DFT results

BaAu₂AlGa [Pmm2], (1,1) superlattice
functional: PBEsol
n at 193 nm: 1.019